AcAg₂Bi₂ [No. 129]
functional: r2SCAN+rVV10
mean atomic volume: 28.0 Å3/atom

VFeP [No. 62]
functional: PBEsol+DMFT at 600 K with a fixed double counting
minimum of the magnetic-ion character at the VBM and at the CBM (DMFT, 0 if gapless or if the gap is set by a wide band): 0.00 %

BaSr2Ti2O7 [I4/mmm]
functional: the RPA on formation and cohesion (on r2SCAN's orbitals)
RPA cohesive energy: 5.94 eV/atom

Co₂AlGe [No. 225]
functional: r2SCAN
modulus of elasticity in shear: 96 GPa
modulus of elasticity: 247 GPa